| compound | symmetry | case | functional | remark | result |
|---|---|---|---|---|---|
| P21/c monoclinic phase of Hf0.5Zr0.5O2 with Ti dopants occupying 9.38% of cation sites | - | unstressed, disorder represented by a single Zr15Hf14Ti3O64 quasirandom cell | HSE06 | not checked against measurements | shortest axis of the pseudocubic unit cell 5.110 angstrom; intermediate edge length of the pseudocubic cell 5.156 angstrom; largest pseudocubic lattice parameter 5.304 angstrom |
| non-crystalline In–Ga–Zn oxide with [In]:[Ga]:[Zn] = 5:1:3 | - | 96 O atoms, quenched structure 2, no defects | r2SCAN | not checked against measurements; a learned potential made the glass | std dev of initial-state ΔBE(O 1s) over atomic sites 0.33 eV; lowest O 1s core-electron binding energy (CEBE) shift from the site average in the initial-state picture -0.85 eV; maximum ΔE_B(O 1s) (initial-state, relative to the atoms' mean) 1.08 eV |
| third transition state in the aqueous cleavage of the Si-N bond of Si(NH2)3-NHSiH3 (a cluster model of silicon nitride) by H2O2 (keeping its O-O bond) | - | 3 further explicit waters, etchant at 1 mol/L, associative path; at this point: Si-N breaks | B3LYP-D4/C-PCM | - | silicon–nitrogen separation along the bond to the leaving group 3.025 angstrom; modulus of the imaginary frequency ω_i 70 cm-1 |
| gaseous Mo(allyl)(CO)2 | - | name: (allyl)dicarbonylmolybdenum | ωB97M-V//ωB97X-D3(BJ) | not checked against measurements | first VDE of the corresponding monoanion 2.01 eV |
| a-SiO2 (4.1 OH/nm²) | - | benzenethiol adsorbed, in-plane cell area 1.45 nm² | optB88-vdW//r²SCAN+rVV10 | not checked against measurements; one patch of a glass that a learned potential made; the slab has a lower form | adsorption energy for molecular (undissociated) adsorption, negative if favorable -1.17 eV |
| the gas-phase dissociative electron attachment e⁻ + Zr(vinyl)(OMe)3 → Zr(vinyl)(OMe)2⁻ (rearranged) + OCH3 | - | - | B2GP-PLYP-D3(BJ)//ωB97X-D3(BJ) | not checked against measurements; a ground state's spin is unsure | thermochemical threshold at 0 K 4.79 eV |
| the gas-phase dissociative ionization e⁻ + RhH2F → RhH2 + F⁺ + 2 e⁻ | - | - | r²SCAN-D4//ωB97X-D3(BJ) | not checked against measurements; a species has a lower, rearranged form | thermochemical threshold at 0 K 21.33 eV |
| amorphous InGaO_x (In/Ga = 1/1) | - | H atom (of a hydroxyl; nearest O at 0.981 and 1.78 Å; its O has In at 2.07 Å (which has 4 O), In at 2.18 Å (5 O)) at interstitial H (charge +1; as a hydroxyl; nearest metals In at 2.6 Å, In at 2.7 Å, Ga at 2.8 Å, In at 2.8 Å and Ga at 2.9 Å) | HSE06 on r²SCAN geometries | such values missed their lab check, which had only other elements; a learned potential made the glass | NQCC C_Q for ²H 0.241 MHz; quadrupole asymmetry parameter η 0.07 |
| zinc-blende GaP | F-43m | O on P's site, charge -1, no free-carrier scattering | PBEsol (partly with r²SCAN force constants) + T-matrix and Boltzmann transport | the same calculation in r2SCAN missed its lab check on dopants that give free carriers; the defect's scattering is probably a little low; from a small supercell, whose images affect the defect strongly | threshold defect concentration (10% decrease in lattice thermal conductivity κ_lat, 300 K) 3.3e+18 cm^-3; threshold defect concentration (50% decrease in lattice thermal conductivity κ_lat, 300 K) 5.8e+19 cm^-3 |
| rearranged form of bare β-Ga2O3(010), after adsorbing 20.4 H per nm² | - | removal of one surface atom as H2O(g), 1.37 nm² cell | rev-vdW-DF2//r²SCAN+rVV10 | not checked against measurements; a rebuilt layer, which a real surface needn't reach; an upper bound | ΔE_rem (minimum over sites found, any ligands supplied by the surface) 0.58 eV |
| MnOF⁻ + F dissociation channel of electron attachment to an isolated MnOF2 molecule | - | - | r²SCAN-D4//ωB97X-D3(BJ) | not checked against measurements; the double hybrid and the other functionals disagree | thermochemical threshold at 0 K 2.45 eV |
| interstitial O in a stack of amorphous SiO2 between Pt(111) electrodes | - | 2.0 Å from the electrode's outer plane at interface 1, 9.9×10¹³ per cm² | LAK | one site in one model; run without spin; only its sign was checked against measurements | ΔΦ_B,n (> 0 when the effective work function increases) 0.33 eV |
| pristine m-HfO2(-111) | - | ordered monolayer of the sulfonic acid C18H38O3S (R-SO3H → RSO3* + H*, R = octadecyl, H* on a surface anion), coverage 2.29 molecules nm⁻², 1 per surface cell | BEEF-vdW on rev-vdW-DF2 geometries | this kind of calculation missed its lab check; such changes were mostly too negative | work function change upon coating (vacuum level shift, no band bending) -1.23 eV |
| adsorbed C2H6 on an isolated S-deficient MoS2 monolayer, one out of every 16 upper-face S atoms being absent | - | molecular adsorbate, areal density 0.72 nm⁻² | r²SCAN+rVV10 | not checked against measurements | E_ad (negative values indicate attraction to the surface) -0.24 eV |
| formation of the NH2⁻ fragment ion from gas-phase TaCl(NH2)⁻ by neutral loss of TaCl | - | - | ωB97M-V//ωB97X-D3(BJ) | not checked against measurements; a ground state's spin is unsure | ΔE of dissociation at 0 K 4.79 eV |
| alpha-Al2O3 | R-3c | C on Al's site next to Ge on Al's site, charge +2, atom: O with 1 C at 1.30 Å and 1 Al at 2.02 Å, 1.3 Å from the defect | r2SCAN | - | net Bader charge on O in the ground state -1.39 e; Bader charge difference Δq of O (defective minus pristine crystal) 0.29 e |
| As2Se3 (arsenic triselenide) | C2/m, No. 12 | Zn(As) defect, 4i lattice site, nearest-neighbour shell of 6 Se atoms, mean separation 2.68 Å | DD-RSH-CAM | this method missed its lab check | q_max (stable charge states) 0.00 e; lowest stable defect charge state -1 e |
| wurtzite AlN | P63mc | interstitial Ni, in the lowest form on its migration path | PBEsol | not checked against measurements | relaxation volume of the defect with charge +2, electron chemical potential at the VBM 8.2 Å³; trace of the relaxation volume tensor for q = +2, E_F at the CBM 21.4 Å³ |
| cubic BAs | F-43m | interstitial Li, with the pure elements as reservoirs | r²SCAN with HSE06 band edges | a lower state may be missing; not checked against measurements | defect formation energy at mid-gap 1.00 eV; ground-state defect charge for E_F − E_V = E_g/2 1 e |
| loss of one F atom from adsorbed PF2O to the Mo(110) surface, leaving PFO* and F* | - | - | RPBE//rev-vdW-DF2 | not checked against measurements | Δ_rE for separately adsorbed species -0.50 eV |
| an isolated pair of neutral Pd and Lu atoms | - | lowest electronic state found, the interaction energy over the bare nuclei's repulsion | scalar-relativistic r²SCAN | not checked against measurements | screening function of the repulsive pair potential at 1.4 Å 0.000867; screening function of the repulsive pair potential at 1.5 Å 0.000523; screening function of the repulsive pair potential at 1.6 Å 0.000285; screening function of the repulsive pair potential at 1.8 Å 9e-06; screening function of the repulsive pair potential at 2 Å -0.000118; screening function of the repulsive pair potential at 2.2 Å -0.000171 |
| perovskite SrTiO3 with 1 Zr for Ti in 4 formula units | - | (001) film at -3% biaxial strain, space group P4, pseudocubic axes a ≤ b | LDA | not checked against measurements; for one orientation of the dopants; omits the quantum motion that keeps real SrTiO3 non-polar; includes local shifts around the defects | avg. Ti polar shift ∥ a 0.000 angstrom; mean polar off-centring of titanium along the b axis 0.000 angstrom; average polar displacement of Ti along c 0.111 angstrom |
| RhSi | Pnma | free-standing 0.47 nm diameter [010] nanowire, 4 atoms per repeat, as Rh2Si2, 300 K, current along the wire | RPBE on rescaled r²SCAN geometries | not checked against measurements; very sensitive to the Fermi level | conductance in the ballistic limit 1.66 G₀; Sharvin conductance per unit area 0.711 ×10¹⁵ S/m²; ballistic G/A as a fraction of the bulk value 1.95; (σ/τ)/(σ/τ)_bulk at equal constant τ 1.54 |
| gas-phase dissociative ionization e⁻ + InMe(OH)2 → InMe(OH)⁺ + OH + 2 e⁻ | - | - | r²SCAN-D4//ωB97X-D3(BJ) | not checked against measurements | thermochemical threshold at 0 K 10.33 eV |
| otherwise clean GaN(11-20) | - | reaction OH* → O* + H* (decomposition of an adsorbed fragment; the group's H moves to a surface N atom that is three or more bonds from its site, and its O atom bonds to a surface Ga atom that is two bonds from its site) at two bonded surface atoms (Ga-OH and N-H), A_cell = 1.14 nm² | rev-vdW-DF2//r²SCAN+rVV10 | not checked against measurements | reaction energy 1.17 eV |
| an α-In2Se3-type monolayer of Ga2Se3 | - | at +2% biaxial strain, uniform polarization reversal at fixed lattice, starting with the fourfold metal below and sixfold above, s is the path length over all atoms | r²SCAN+rVV10 | not checked against measurements | energy relative to the start at s = 0.29 Å 4.0 meV per 5-atom cell; energy relative to the start at s = 0.58 Å 12.8 meV per 5-atom cell; energy relative to the start at s = 0.88 Å 20.9 meV per 5-atom cell; energy relative to the start at s = 1.13 Å 22.1 meV per 5-atom cell; energy relative to the start at s = 1.48 Å 14.4 meV per 5-atom cell; energy relative to the start at s = 1.74 Å 6.6 meV per 5-atom cell |
| elementary step Ta(C2H5)(CH3)3Cl(ads) + H(ads) → Ta(CH3)3Cl(ads) + C2H6(ads) on the Al-terminated (110) surface of Al3Ta | - | - | harmonic transition-state theory on r²SCAN+rVV10//rev-vdW-DF2 | the same calculation in rev-vdW-DF2 missed its lab check on barriers; a lower minimum lies just before the saddle; only an estimate, as no saddle converged | log10 of the forward rate coefficient in s⁻¹ per surface site at 200 °C, for unit coverages of the reactants 7.5; log10 of the forward rate coefficient in s⁻¹ per surface site at 300 °C, for unit coverages of the reactants 8.6; log10 of the forward rate coefficient in s⁻¹ per surface site at 400 °C, for unit coverages of the reactants 9.3 |
| bare Si(100) p(2×2) surface with tilted dimers | - | As atom (in AsH2; bonded to 2 H, and to Si of the surface) of reacted AsH3 (split into AsH2 (on Si) and H (on Si)), adsorbate coverage of 0.85 per nm² | r²SCAN ΔSCF on r²SCAN+rVV10 geometries | not checked against measurements; other products may be lower | As 3d5/2 chemical shift referenced to the arsenic atom bonded to 3 H in the free AsH3 molecule -2.53 eV; initial-state contribution to the As 3d5/2 core-level shift relative to As bonded to 3 H in gas-phase AsH3 0.19 eV; final-state contribution to the As 3d5/2 core-level shift relative to As bonded to 3 H in gas-phase AsH3 -2.72 eV |
| MgO (magnesium oxide) | - | Co(Mg) defect, neutral defect with 3 unpaired electrons, concentration 1 × 10²⁰ cm⁻³ | HSE06 (partly with r²SCAN force constants) + T-matrix and Boltzmann transport | the same calculation in r2SCAN missed its lab check; leaves out scattering by the defect's spin or reorientation | relative reduction in κ_ph (300 K) 16 %; additional thermal resistivity at 300 K 3.5 m K/kW |
| 4H-SiC(0001), with one OH on each top Si atom | - | surface O atom (bonded to H and Si, and to Zr of the adsorbate; donating an H bond to O; level with the adsorbate-free surface's top heavy atom; one of 2 alike) beside reacted Zr(NMe2)4 (turned into C8H26N4Zr (with H2 from the slab, on O)), coverage 1.02 per nm² | r²SCAN+rVV10 | an idealized termination; other products may be lower | O-H bond distance 0.97 angstrom; O-Si bond distance 1.68 angstrom; r(O_surf–Zr_ads) 2.77 angstrom; hydrogen-bond distance from the donated H to the O acceptor 2.07 angstrom |
| an N dangling bond (backed by two Si) near the interface of Si3N4 on the polar faces of GaN | - | 5.2 Å into the amorphous Si3N4 from interface 1, the Ga face, (0001), of GaN against Si3N4, total charge 0, reaction: N• + H2 → N-H + H | RPBE + transition-state theory with a kT/h prefactor | one path at one site in one model; not checked against measurements | log10(k_f/s⁻¹) with zero-point energy correction at 125 °C 8.1; log10(k_f/s⁻¹) with zero-point energy correction at 400 °C 10.3; log10 of the ZPE-corrected reverse rate constant in s⁻¹ at 125 °C 6.9; log10 of the ZPE-corrected reverse rate constant in s⁻¹ at 400 °C 9.6 |
| interstitial F at the metastable form of the Σ5 (310)[001] symmetric tilt grain boundary in θ-CuAl2 | - | one solute atom per 0.91 nm² | PBEsol | not checked against measurements | segregation energy of the most favorable segregation site, with respect to an interstitial site in bulk CuAl2 (negative for binding) -0.68 eV |